Computed values

Q: What does TASK on r2SCAN geometries give for Ge-doped cubic BN (F-43m) with 1.56% of the N sites substituted (1.3×10²¹ cm⁻³) (periodic dopant array, charge state q = 0, cell fixed to the undoped r2SCAN lattice, local symmetry 3m, no SOC) (remark: not checked against measurements; another form is close in energy, and other methods may prefer it)?
A: The Ge-projected weight of the conduction-band edge is 2.1 % and the conduction band edge spin splitting (minority minus majority) is 0.023 eV.